Ag₂PbCl₄ [C2/m] / PBEsol / effective mass of electrons 0.65 m_e
CsNaZnS₂ [C2/c] / HSE06 / effective mass of electrons 0.27 m_e
Na₆Al₂AsP₃ [Cm] / r²SCAN (remark: doubtful) / effective mass of electrons 0.49 m_e
K2SrMgBi2 [P-4m2] / PBEsol / effective mass of electrons 0.09 m_e
LiSeAsS [Pm] / rev-vdW-DF2 / effective mass of electrons 0.13 m_e
SrLiSb [P-6m2] / r²SCAN / effective mass of electrons 0.61 m_e
ordered Mg₀.₈Zn₀.₂Se [I-4m2] / r²SCAN / effective mass of electrons 0.20 m_e
Ba₆SSe₃Te₂ [C2/m] / PBEsol (remark: doubtful) / effective mass of electrons 0.38 m_e
Zn5SSe3Te [R3m] / PBEsol+U / effective mass of electrons 0.12 m_e
KNbS₃ [Amm2] / TASK / effective mass of electrons 0.33 m_e
CsRbSr₂P₂ [P4mm] / r²SCAN / effective mass of electrons 0.29 m_e
zinc metaborate [C2/c] / r²SCAN / effective mass of electrons 0.54 m_e
Ca4P2IBr [P2/m] / LAK (remark: doubtful) / effective mass of electrons 0.49 m_e
RbLiI₂O₆ [Pm] / HSE12s / effective mass of electrons 0.74 m_e
CaGa₂TiO₆ [R3] / PBEsol / effective mass of electrons 2.75 m_e
Ba2CuO2F [R-3m] / optB86b-vdW (remark: doubtful) / effective mass of electrons 0.97 m_e
LaPtBiO₆ [P312] / LDA / effective mass of electrons 0.93 m_e
Na3AgI3Br [Pm-3m] / vdW-DF-cx / effective mass of electrons 0.22 m_e
CsYS₂O₈ [P-3m1] / LDA / effective mass of electrons 0.77 m_e
Al₄PN₃ [P-43m] / HSE06 / effective mass of electrons 0.22 m_e
KRbLi₂Cd₂O₄ [Cm] / r²SCAN / effective mass of electrons 0.33 m_e
LiICl₂ [P6₃/mmc] / WC / effective mass of electrons 0.52 m_e
K₃Bi₃TeS₂Se₃ [Cm] / optB86b-vdW / effective mass of electrons 0.19 m_e
CaHfSiO₅ [C2/c] / r²SCAN+D3(BJ)-ATM / effective mass of electrons 0.81 m_e